DFT results

* Pd at the Σ7 (0001) twist grain boundary in hcp Ru, one solute atom per 1.33 nm²: RPBE (remark: only its sign in r2SCAN was checked against measurements) change in ideal work of separation per segregant atom, Rice-Wang thermodynamic model, segregant at its most favourable site on either fracture surface (negative if embrittling) -0.44 eV
* Rh(111)/Si-terminated 3C-SiC(111) coincidence interface containing Ta, solute coverage 1 atom per 0.75 nm², 4:3 coincidence cell, 30° rotation, SiC strained 0.7% and 0.7%: DFT-r2SCAN (remark: this method missed its lab check; an idealized interface, with no sites tried inside the SiC; the conductor would break within itself first) free-surface minus interface segregation energy per solute atom (Rice-Wang, negative = embrittling), with the solute on the Rh fracture surface -0.31 eV, change in the Griffith work of interfacial separation due to the solute (solute on the Rh fracture surface) -0.07 J m⁻²
* Pd at the coincidence boundary between Mo (110) and Ru (0001), 1 solute per 1.05 nm², 15:16 surface unit cell match, twist angle 24.7°, Ru strain 3% and 0.9%: RPBE (remark: the same calculation in r2SCAN missed its lab check; an idealized interface, with no sites tried inside the Ru) free-surface minus interface segregation energy per solute atom (Rice-Wang, negative = embrittling), with the solute on the Mo fracture surface -0.78 eV
* Ti substituting for Al at the coincidence interface of Al-terminated θ-CuAl2(001) with TiN(001), one solute atom per 0.72 nm², matched at 1:4 surface cells, rotated by 0°, TiN strained by 0.3% and 0.3%: DFT-r2SCAN (remark: this method missed its lab check; an idealized interface, with no sites tried inside the TiN) Rice-Wang embrittlement energy per solute atom, signed negative for embrittlers and positive for cohesion enhancers, solute ending up on the CuAl2 fracture surface 0.19 eV, solute-induced change in the work of separation per unit area, with the solute left on the CuAl2 fracture surface 0.04 J m⁻²